Calculated properties

formula  system  theory  remark  result
adsorbed CH$_{3}$O on Rh(111)  -  rev-vdW-DF2  this method missed its lab check  formation energy E$_{f}$ with respect to gaseous CH$_{4}$, H$_{2}$O and H$_{2}$ 0.84 eV
CH/t-MoSi$_{2}$(112), Si-terminated surface  cell cross-section 1.24 nm^2  RPBE//rev-vdW-DF2  not checked against measurements; the surface itself rearranges; at best metastable in rev-vdW-DF2  average formation energy per adsorbate at a coverage of 11.3 nm⁻², relative to gas-phase CH$_{4}$ and H$_{2}$ 1.88 eV
amorphous SiO$_{2}$ with a surface OH density of 4.1 nm⁻²  C atom (in a molecule with no bond to the surface; bonded to H, 2 C and Ru; one of 4 alike) of intact adsorbed tricarbonyl(1,3-cyclohexadiene)ruthenium, at a coverage of 0.69/nm²  HSE06 ΔSCF on r2SCAN+rVV10 geometries  not checked against measurements; one small patch, and a learned potential made the glass; the surface is metastable, as it has a lower form  core-level C 1s binding-energy shift (relative to C bonded to H, 2 C and Ru in gaseous Ru(chd)(CO)3, 1.43, 1.51 and 2.22 Å from its heavy neighbours) -0.36 eV
gas-phase dissociative electron attachment e⁻ + BH2(OMe) → BH(OMe) + H⁻  -  B2GP-PLYP-D3(BJ)//ωB97X-D3(BJ)  not checked against measurements  thermodynamic threshold (T = 0 K) 3.85 eV